Simulation summary

Task: estimate the r2SCAN+rVV10 shifted to the HSE06 gap result for K2MgBr3F [Immm].
Answer: static refractive index n(0) 1.68, optical dielectric constant 2.83, RI at 589 nm 1.70, long-wavelength birefringence 0.066, birefringence at 589 nm 0.071 and Abbe number (ν_d) 42

Q: What does r2SCAN+rVV10 shifted to the HSE06 gap give for C8H2I3NO4Pb [P31]?
A: The static refractive index n(0) is 2.05, the optical dielectric constant is 4.21, the RI at 589 nm is 2.13, the long-wavelength birefringence is 0.309, the birefringence at 589 nm is 0.361 and the Abbe number (ν_d) is 18.

Task: estimate the r2SCAN+U+rVV10 shifted to the HSE06 gap result for K2MnCrCl6 [I4/m].
Answer: static refractive index n(0) 1.73, optical dielectric constant 3.01, RI at 589 nm 1.76, long-wavelength birefringence 0.022, birefringence at 589 nm 0.026 and Abbe number (ν_d) 36

Task: estimate the r2SCAN+U shifted to the HSE06 gap result for AgMgCrF6 [P-31c].
Answer: static refractive index n(0) 1.52, optical dielectric constant 2.30, RI at 589 nm 1.53, long-wavelength birefringence 0.013, birefringence at 589 nm 0.012 and Abbe number (ν_d) 52

Task: estimate the r2SCAN+rVV10 shifted to the HSE06 gap result for C20H20Cu5N6O14 [P-1].
Answer: static refractive index n(0) 1.75, optical dielectric constant 3.06, RI at 589 nm 1.78, long-wavelength birefringence 0.296, birefringence at 589 nm 0.326 and Abbe number (ν_d) 29

Task: estimate the r2SCAN+rVV10 shifted to the HSE06 gap result for C8H6Br2O [P212121].
Answer: static refractive index n(0) 1.84, optical dielectric constant 3.37, RI at 589 nm 1.90, long-wavelength birefringence 0.298, birefringence at 589 nm 0.349 and Abbe number (ν_d) 18

Q: What does r2SCAN+rVV10 shifted to the HSE06 gap give for CsTlNbCl6 [C2/c]?
A: The static refractive index n(0) is 1.87, the optical dielectric constant is 3.48, the RI at 589 nm is 1.84, the long-wavelength birefringence is 0.112, the birefringence at 589 nm is 0.058 and the threshold energy for direct absorption of 1 per micrometer is 1.66 eV.

Q: What does r2SCAN+rVV10 shifted to the HSE06 gap give for RbMgZnBr5 [C2/c]?
A: The static refractive index n(0) is 1.79, the optical dielectric constant is 3.22, the RI at 589 nm is 1.83, the long-wavelength birefringence is 0.030, the birefringence at 589 nm is 0.035 and the Abbe number (ν_d) is 32.

Q: What does r2SCAN+rVV10 shifted to the HSE06 gap give for BaSrMgP2 [Cmc21]?
A: The static refractive index n(0) is 2.69, the optical dielectric constant is 7.24, the RI at 589 nm is 3.12, the long-wavelength birefringence is 0.026, the birefringence at 589 nm is 0.051 and the threshold energy for direct absorption of 1 per micrometer is 1.94 eV.

Q: What does r2SCAN+rVV10 shifted to the HSE06 gap give for FrRbTe5 [Cm]?
A: The static refractive index n(0) is 3.32, the optical dielectric constant is 11.0, the RI at 589 nm is 3.98, the long-wavelength birefringence is 0.610, the birefringence at 589 nm is 2.926 and the threshold energy for direct absorption of 1 per micrometer is 1.25 eV.

Task: estimate the r2SCAN shifted to the HSE06 gap result for Li2PuO4 [Pnma].
Answer: static refractive index n(0) 2.21, optical dielectric constant 4.87, RI at 589 nm 2.41, long-wavelength birefringence 0.126, birefringence at 589 nm 0.353 and threshold energy for direct absorption of 1 per micrometer 2.54 eV

Q: What does r2SCAN+rVV10 shifted to the HSE06 gap give for BiCl3 (bismuth chloride) [P-31m]?
A: The static refractive index n(0) is 2.06, the optical dielectric constant is 4.26, the RI at 589 nm is 2.15, the long-wavelength birefringence is 0.063, the birefringence at 589 nm is 0.072 and the Abbe number (ν_d) is 18.

Task: estimate the r2SCAN+U shifted to the HSE06 gap result for MnP4O11 [P-1].
Answer: static refractive index n(0) 1.58, optical dielectric constant 2.51, RI at 589 nm 1.60, long-wavelength birefringence 0.018, birefringence at 589 nm 0.018 and Abbe number (ν_d) 74

Q: What does r2SCAN+rVV10 shifted to the HSE06 gap give for Fr3NbTeS3 [R3m]?
A: The static refractive index n(0) is 2.15, the optical dielectric constant is 4.61, the RI at 589 nm is 2.31, the long-wavelength birefringence is 0.058, the birefringence at 589 nm is 0.114 and the Abbe number (ν_d) is 7.8.

Q: What does r2SCAN+U shifted to the HSE06 gap give for NiCo2AsO6 [R3]?
A: The static refractive index n(0) is 2.17, the optical dielectric constant is 4.73, the RI at 589 nm is 2.25, the long-wavelength birefringence is 0.058, the birefringence at 589 nm is 0.067 and the Abbe number (ν_d) is 21.

Q: What does r2SCAN shifted to the HSE06 gap give for PuHfF7 [P21]?
A: The static refractive index n(0) is 1.49, the optical dielectric constant is 2.21, the RI at 589 nm is 1.50, the long-wavelength birefringence is 0.012, the birefringence at 589 nm is 0.014 and the Abbe number (ν_d) is 66.